Calculated properties

| compound | symmetry | case | theory | remark | result |
|---|---|---|---|---|---|
| cubic perovskite AlYO3 | - | - | PBE | - | reciprocal of the direction-averaged inverse hole effective mass 0.752 m0; modulus of rigidity (Hill average) 136.7 GPa; VRH Young's modulus 334.2 GPa; C11 368.0 GPa; C12 117.4 GPa |
| Zr2PbSiO8 | I-4 | - | PBE+U | doubtful | reciprocal of the direction-averaged inverse hole effective mass 2.749 m0 |
| Sr2ZnS3 | Pnma | -1.2% biaxial strain in the (001) plane | PBE | - | reciprocal of the direction-averaged inverse hole effective mass 0.634 m0; E_strained − E_unstrained 2.208 meV/atom; ⟨σ∥⟩ (tension positive) -1.135 GPa |
| Sn2Ge2Se3Te | Pm | - | GLLB-SC | - | reciprocal of the direction-averaged inverse hole effective mass 0.278 m0 |
| rhombohedral ordered Mg0.2Zn0.8Se0.6Te0.4 | R3m, no. 160 | - | PBE+D4 | - | reciprocal of the direction-averaged inverse hole effective mass 0.248 m0 |
| trigonal Si6GeC5 | P31m, no. 157 | +3% strain applied along the [11-20] axis | PBEsol+D3(BJ) | - | reciprocal of the direction-averaged inverse hole effective mass 0.526 m0 |
| orthorhombic Rb2KCs3Cl3Br3 | Cmm2, no. 35 | +2.4% isotropic strain within the (010) plane | r2SCAN | doubtful | reciprocal of the direction-averaged inverse hole effective mass 1.732 m0 |
| antiperovskite Ca3NBi | Pm-3m, no. 221 | - | PBEsol | - | reciprocal of the direction-averaged inverse hole effective mass 0.103 m0; modulus of rigidity (Hill average) 50.89 GPa; VRH Young's modulus 118.6 GPa; C11 126.0 GPa; C12 25.52 GPa |
| Ge4SSe3 | Pmc21 | -2% uniaxial strain along [100] | rev-vdW-DF2 | - | reciprocal of the direction-averaged inverse hole effective mass 0.391 m0; E_strained − E_unstrained 1.470 meV/atom; tension-positive uniaxial stress -1.074 GPa |
| orthorhombic ordered Mg0.5Zn0.5SnO2 | Imm2, no. 44 | under an applied pressure of 3 GPa | LDA | doubtful | reciprocal of the direction-averaged inverse hole effective mass 0.334 m0 |
| brannerite-type ZnV2O6 | C2/m | -3.6% uniaxial strain along [010] | LDA | - | reciprocal of the direction-averaged inverse hole effective mass 1.135 m0; E_strained − E_unstrained 8.211 meV/atom; tension-positive uniaxial stress -6.421 GPa |
| tetragonal Sn3ZnO4 | P4mm, no. 99 | - | vdW-DF-cx | - | reciprocal of the direction-averaged inverse hole effective mass 0.946 m0 |
| monoclinic TiSi3O8 | P2/m, no. 10 | - | PBE | - | reciprocal of the direction-averaged inverse hole effective mass 1.646 m0 |
| trigonal Al2BN3 | P3m1, no. 156 | under an applied pressure of 4 GPa | mBJ | - | reciprocal of the direction-averaged inverse hole effective mass 0.899 m0 |
| BaSnO2 | P4mm | - | rev-vdW-DF2 | - | reciprocal of the direction-averaged inverse hole effective mass 0.977 m0; modulus of rigidity (Hill average) 26.98 GPa; VRH Young's modulus 70.43 GPa; C11 100.6 GPa; C12 82.43 GPa |
| orthorhombic Ti3SrBa2O9 | Cmmm, no. 65 | under an applied pressure of 8 GPa | PBE+U | doubtful | reciprocal of the direction-averaged inverse hole effective mass 1.077 m0 |
| orthorhombic ordered MoS1.5Se0.5 | Pmm2, no. 25 | - | GFN1-xTB (tight binding) | doubtful: it relaxed to a cell whose proportions differ from the given one's by over 8% | reciprocal of the direction-averaged inverse hole effective mass 1.357 m0 |
| Bi2S3 | - | two-dimensional structure, uniaxial ε = +3% along the shortest lattice translation | PBEsol | doubtful | reciprocal of the direction-averaged inverse hole effective mass 0.846 m0 |
| orthorhombic SnO | Pmn21, no. 31 | - | revPBE+D3(BJ) | doubtful: it relaxed to a cell whose proportions differ from the given one's by over 8% | reciprocal of the direction-averaged inverse hole effective mass 1.034 m0 |
| triclinic SnZrHf2O8 | P1, no. 1 | - | PBEsol | doubtful | reciprocal of the direction-averaged inverse hole effective mass 2.501 m0 |
| Ba2ZnWO6 | Fm-3m | - | GLLB-SC | - | reciprocal of the direction-averaged inverse hole effective mass 0.903 m0 |
| rhombohedral ordered AlP0.5As0.5 | R3m, no. 160 | - | revPBE+D3(BJ) | - | reciprocal of the direction-averaged inverse hole effective mass 0.296 m0; modulus of rigidity (Hill average) 46.19 GPa; VRH Young's modulus 117.2 GPa; C11 155.7 GPa; C12 53.79 GPa |
| tetragonal Ti2PbSrO6 | I-42m, no. 121 | +0.5% isotropic strain within the (001) plane | PBE | doubtful | reciprocal of the direction-averaged inverse hole effective mass 1.093 m0 |
| orthorhombic Zr2LaNaO6 | Pmma, no. 51 | +3.6% isotropic strain within the (010) plane | PBE | doubtful | reciprocal of the direction-averaged inverse hole effective mass 4.779 m0 |